First-principles data

Calculations on TaHfSi (P4/nmm, no. 129) with SCAN+rVV10 yield a N(E) within ~0.2 eV of EF of 0.387 states/eV per atom.

With r2SCAN+SOC, we obtain for an As-for-N substitution in Sn₂La₆NO (Fm-3m, no. 225) (1 in every 4 substituted) (remark: doubtful) a substitution energy E_sub of 2.30 eV.